When monoclinic (P21/c) Hf0.5Zr0.5O2 with Zn on 3.12% of the cation sites and compensating vacancies on 1.56% of the O sites (clamped to the polar phase's (111) plane at -2% biaxial strain, in its own lowest orientation, one quasi-random Zr16Hf15ZnO63 cell) is calculated with HSE06 on r2SCAN+rVV10 geometries (remark: not checked against measurements; the monoclinic phase is strongly distorted), the HOMO offset relative to the polar Pca2_1 film, with levels aligned at the anions is -0.04 eV and the conduction-band offset relative to the polar Pca21 film (anion-aligned) is 0.20 eV.
When HfO2 + 6.25 at.% Y (cation basis), orthorhombic Pbca, antipolar, with 1.56% of O sites empty to balance the dopant charge (in-plane cell vectors of the polar phase's (111) plane scaled by -2% biaxial strain, own orientation of lowest energy, one special quasi-random Hf30Y2O63 cell) is calculated with HSE06 on r2SCAN+rVV10 geometries (remark: not checked against measurements), the HOMO offset relative to the polar Pca2_1 film, with levels aligned at the anions is -0.16 eV and the conduction-band offset relative to the polar Pca21 film (anion-aligned) is 0.45 eV.
When Gd-doped tetragonal (P42/nmc) Hf0.5Zr0.5O2 with Gd on 6.25% of cation sites and compensating vacancies on 1.56% of O sites (in-plane cell vectors of the polar phase's (001) plane scaled by +2% biaxial strain, own orientation of lowest energy, one special quasi-random Hf15Zr15Gd2O63 cell) is calculated with HSE06 on r2SCAN+rVV10 geometries (remark: not checked against measurements; the tetragonal cell is distorted, and is tetragonal only on average; 4f levels left out), the HOMO offset relative to the polar Pca2_1 film, with levels aligned at the anions is 0.04 eV and the conduction-band offset relative to the polar Pca21 film (anion-aligned) is 0.74 eV.
We ran HSE06 on r2SCAN+rVV10 geometries on tetragonal (P42/nmc) Hf0.5Zr0.5O2 with N on 3.12% of the anion sites and compensating vacancies on 1.56% of the O sites (clamped to the polar phase's (111) plane at -2% biaxial strain, in its own lowest orientation, one quasi-random Hf16Zr16O61N2 cell) (remark: not checked against measurements) and found that its HOMO offset relative to the polar Pca2_1 film, with levels aligned at the anions is 0.13 eV and its conduction-band offset relative to the polar Pca21 film (anion-aligned) is 0.66 eV.
We ran HSE06 on r2SCAN+rVV10 geometries on HfO2 + 6.25 at.% Sr (cation basis), orthorhombic Pbca, antipolar, with 3.12% of O sites empty to balance the dopant charge (in-plane cell vectors of the polar phase's (001) plane scaled by -2% biaxial strain, own orientation of lowest energy, one special quasi-random Hf30Sr2O62 cell) (remark: not checked against measurements) and found that its HOMO offset relative to the polar Pca2_1 film, with levels aligned at the anions is -0.17 eV and its conduction-band offset relative to the polar Pca21 film (anion-aligned) is 0.41 eV.
We ran HSE06 on r2SCAN+rVV10 geometries on ZrO2 with the monoclinic P21/c structure, Er acceptors on 6.25% of the cation sublattice, O-site vacancies (1.56%) providing charge compensation (in-plane cell vectors of the polar phase's (001) plane scaled by 0% biaxial strain, own orientation of lowest energy, one special quasi-random Zr30Er2O63 cell) (remark: not checked against measurements; 4f levels left out) and found that its HOMO offset relative to the polar Pca2_1 film, with levels aligned at the anions is -0.09 eV and its conduction-band offset relative to the polar Pca21 film (anion-aligned) is 0.23 eV.
When polar orthorhombic (Pca21) ZrO2 with Y on 6.25% of the cation sites and Nb on 6.25% of the cation sites (clamped to the polar phase's (001) plane at +2% biaxial strain, in its own lowest orientation, one quasi-random Zr28Y2Nb2O64 cell) is calculated with HSE06 on r2SCAN+rVV10 geometries (remark: not checked against measurements), the HOMO offset relative to the polar Pca2_1 film, with levels aligned at the anions is -0.02 eV and the conduction-band offset relative to the polar Pca21 film (anion-aligned) is 0.00 eV.
When Ba-doped tetragonal (P42/nmc) Hf0.5Zr0.5O2 with Ba on 3.12% of cation sites and compensating vacancies on 1.56% of O sites (in-plane cell vectors of the polar phase's (111) plane scaled by 0% biaxial strain, own orientation of lowest energy, one special quasi-random Zr16Hf15BaO63 cell) is calculated with HSE06 on r2SCAN+rVV10 geometries (remark: not checked against measurements; the tetragonal cell is distorted, and is tetragonal only on average), the HOMO offset relative to the polar Pca2_1 film, with levels aligned at the anions is -0.03 eV and the conduction-band offset relative to the polar Pca21 film (anion-aligned) is 0.13 eV.
We ran HSE06 on r2SCAN+rVV10 geometries on polar orthorhombic (Pca21) Hf0.5Zr0.5O2 with Sr on 3.12% of the cation sites and compensating vacancies on 1.56% of the O sites (in-plane cell vectors of the polar phase's (001) plane scaled by +1% biaxial strain, own orientation of lowest energy, one special quasi-random Zr16Hf15SrO63 cell) (remark: not checked against measurements) and found that its HOMO offset relative to the polar Pca2_1 film, with levels aligned at the anions is -0.01 eV and its conduction-band offset relative to the polar Pca21 film (anion-aligned) is 0.05 eV.
We ran HSE06 on r2SCAN+rVV10 geometries on ZrO2 with the monoclinic P21/c structure, La acceptors on 6.25% of the cation sublattice, O-site vacancies (1.56%) providing charge compensation (in-plane cell vectors of the polar phase's (111) plane scaled by +1% biaxial strain, own orientation of lowest energy, one special quasi-random Zr30La2O63 cell) (remark: not checked against measurements) and found that its HOMO offset relative to the polar Pca2_1 film, with levels aligned at the anions is -0.10 eV and its conduction-band offset relative to the polar Pca21 film (anion-aligned) is -0.04 eV.
We ran HSE06 on r2SCAN+rVV10 geometries on monoclinic HfO2 (P21/c) alloyed with La and Nb at 6.25% and 6.25% of the metal sites, respectively (in-plane cell vectors of the polar phase's (001) plane scaled by +2% biaxial strain, own orientation of lowest energy, one special quasi-random Hf28La2Nb2O64 cell) (remark: not checked against measurements) and found that its HOMO offset relative to the polar Pca2_1 film, with levels aligned at the anions is 0.07 eV and its conduction-band offset relative to the polar Pca21 film (anion-aligned) is -0.07 eV.
We ran HSE06 on r2SCAN+rVV10 geometries on titanium-doped HfO2 in the polar Pca2_1 phase, Ti on 6.25% of cation sites (in-plane cell vectors of the polar phase's (111) plane scaled by -2% biaxial strain, own orientation of lowest energy, one special quasi-random Hf30Ti2O64 cell) (remark: not checked against measurements) and found that its HOMO offset relative to the polar Pca2_1 film, with levels aligned at the anions is 0.00 eV and its conduction-band offset relative to the polar Pca21 film (anion-aligned) is 0.00 eV.